Relaxed structures from a DFT study of Mg on In's site next to a vacancy of P in InP (F-43m)

They can include metastable forms, forms that only their symmetry keeps from distorting, and reference structures, such as a clean host or a free molecule. Many lattices were held, and may come from another functional. Learned potentials proposed many of the starting structures, and made any amorphous part.

A supercell with the defect (107 In, 1 Mg and 107 P atoms, charge +2), relaxed in r2SCAN:
215
Lattice="0 0 17.7201 0 17.7203 0 -17.7203 0 0" pbc="T T T"
In -2.957 2.942 0
In -17.682 5.862 0.033
In -14.722 8.822 0.033
In -11.803 11.817 0
In -5.963 11.798 0.017
In -2.938 14.823 0.017
P -4.449 13.309 1.441
P -16.234 1.483 1.482
P -10.337 1.477 1.478
P -4.435 1.476 1.48
P -13.282 4.422 1.474
P -7.399 4.41 1.49
P -1.474 4.407 1.476
P -4.454 7.336 1.535
P -16.26 7.4 1.455
P -10.343 7.374 1.483
P -13.267 10.334 1.476
P -7.422 10.332 1.48
P -16.197 13.314 1.535
P -10.336 13.295 1.48
P -13.27 16.259 1.49
P -7.395 16.255 1.462
P -1.472 16.282 1.48
In -14.77 5.909 2.919
In -5.959 8.868 2.946
In -0.008 14.819 2.946
In -14.76 0.007 2.961
In -8.866 0.006 2.96
In -2.964 0.019 2.972
In -5.914 2.941 2.964
In -17.708 2.954 2.971
In -11.811 2.951 2.958
In -8.867 5.899 2.961
In -2.913 5.859 2.99
In -11.814 8.848 2.971
In -14.719 11.773 2.99
In -8.879 11.824 2.972
In -11.801 14.773 2.964
In -5.946 14.806 2.963
Mg -17.429 8.569 3.246
In -3.261 12.121 3.29
P -13.29 1.481 4.436
P -7.389 1.472 4.437
P -1.476 1.481 4.438
P -10.341 4.43 4.436
P -4.439 4.417 4.434
P -16.244 4.451 4.43
P -13.311 7.384 4.43
P -7.384 7.375 4.437
P -1.497 7.399 4.416
P -10.341 10.336 4.438
P -16.259 10.357 4.416
P -13.278 13.299 4.435
P -7.381 13.29 4.434
P -16.235 16.244 4.437
P -10.332 16.249 4.437
P -4.43 16.241 4.434
P -4.453 10.28 4.475
P -1.42 13.313 4.475
In -17.713 0.011 5.906
In -11.815 0.004 5.911
In -5.913 0.003 5.916
In -2.958 2.95 5.917
In -14.771 2.962 5.904
In -8.865 2.954 5.911
In -11.823 5.911 5.904
In -5.905 5.899 5.914
In -0.033 5.907 5.907
In -14.767 8.894 5.907
In -8.871 8.853 5.906
In -11.81 11.818 5.917
In -14.759 14.765 5.914
In -8.864 14.773 5.916
In -2.919 8.82 5.955
In -17.681 11.779 5.955
In -5.946 11.816 5.951
In -2.956 14.806 5.951
P -16.239 1.48 7.383
P -10.338 1.478 7.386
P -4.434 1.474 7.389
P -13.292 4.432 7.38
P -7.385 4.428 7.384
P -1.48 4.419 7.392
P -16.248 7.388 7.365
P -10.34 7.379 7.383
P -4.441 7.377 7.398
P -13.28 10.34 7.392
P -7.401 10.321 7.4
P -1.477 10.337 7.406
P -16.237 13.301 7.397
P -10.334 13.294 7.389
P -4.43 13.29 7.384
P -13.288 16.245 7.383
P -7.383 16.244 7.388
P -1.461 16.261 7.4
In -14.771 5.911 8.846
In -14.759 0.005 8.857
In -8.863 0.003 8.863
In -2.959 0.007 8.87
In -17.713 2.952 8.863
In -11.818 2.958 8.858
In -5.913 2.952 8.862
In -8.865 5.899 8.857
In -2.958 5.894 8.862
In -17.709 8.849 8.864
In -11.813 8.852 8.863
In -5.911 8.854 8.873
In -14.754 11.818 8.861
In -8.867 11.82 8.87
In -2.958 11.818 8.869
In -17.714 14.771 8.872
In -11.812 14.773 8.861
In -5.911 14.771 8.867
P -13.287 1.478 10.335
P -7.385 1.475 10.339
P -1.473 1.477 10.337
P -16.236 4.432 10.332
P -10.338 4.427 10.336
P -4.435 4.426 10.341
P -13.292 7.376 10.332
P -7.389 7.377 10.338
P -1.474 7.374 10.331
P -16.234 10.334 10.331
P -10.337 10.333 10.337
P -4.435 10.339 10.336
P -13.286 13.295 10.341
P -7.383 13.293 10.34
P -1.479 13.295 10.336
P -16.237 16.248 10.338
P -10.336 16.245 10.339
P -4.432 16.243 10.34
In -17.709 0.009 11.807
In -11.813 0.004 11.812
In -5.911 -0.002 11.815
In -2.958 2.943 11.805
In -14.76 2.955 11.808
In -8.864 2.953 11.812
In -17.712 5.902 11.805
In -11.815 5.9 11.808
In -5.913 5.902 11.811
In -8.869 8.849 11.807
In -2.963 8.843 11.786
In -14.762 8.852 11.805
In -17.704 11.823 11.786
In -11.804 11.819 11.805
In -5.907 11.818 11.807
In -14.762 14.773 11.811
In -8.859 14.771 11.815
In -2.958 14.766 11.807
P -1.473 10.333 13.246
P -16.235 1.475 13.286
P -10.335 1.474 13.288
P -4.433 1.476 13.29
P -13.289 4.429 13.289
P -7.381 4.426 13.289
P -1.463 4.413 13.274
P -16.236 7.376 13.289
P -10.335 7.374 13.286
P -4.427 7.381 13.291
P -13.273 10.323 13.274
P -7.396 10.347 13.276
P -16.241 13.287 13.291
P -10.337 13.294 13.29
P -4.431 13.291 13.293
P -13.287 16.242 13.289
P -7.38 16.24 13.294
P -1.487 16.255 13.276
In -2.957 5.863 14.728
In -5.945 8.849 14.728
In -0.009 8.869 14.71
In -14.723 11.817 14.728
In -2.936 11.796 14.709
In -17.709 14.805 14.728
In -14.756 0.003 14.759
In -8.86 0 14.761
In -2.958 0.005 14.763
In -17.713 2.942 14.76
In -5.912 2.949 14.764
In -11.811 2.951 14.758
In -14.76 5.9 14.77
In -8.863 5.895 14.759
In -11.803 8.852 14.76
In -8.866 11.818 14.763
In -11.81 14.772 14.764
In -5.909 14.768 14.767
P -13.286 1.475 16.238
P -7.384 1.475 16.241
P -1.478 1.477 16.238
P -16.238 4.416 16.233
P -10.336 4.425 16.238
P -4.429 4.427 16.245
P -1.422 7.342 16.219
P -13.276 7.378 16.233
P -7.384 7.38 16.245
P -16.202 10.282 16.219
P -10.337 10.338 16.238
P -4.451 10.373 16.223
P -13.288 13.289 16.245
P -7.383 13.291 16.242
P -1.513 13.31 16.223
P -16.241 16.244 16.245
P -10.335 16.244 16.241
P -4.431 16.242 16.242
In -3.266 8.523 17.414
In -17.383 12.125 17.414
In -17.701 0.027 17.712
In -11.805 0.01 17.712
In -5.905 0.009 17.716
In -8.87 2.944 17.712
In -14.755 2.951 17.716
In -11.812 5.895 17.716
In -5.946 5.862 17.717
In -8.887 8.841 17.711
In -14.723 14.806 17.717
In -8.869 14.765 17.716
